DFT results

AgTaO3 in R-3c by PBEsol -> D_calc 9.36 g/cm^3, E_compound − E_competing phases 25 meV atom⁻¹; vs expt.: AgTaO3 (perovskite type): density = 9.244 g/cm³ (X-ray cell volume)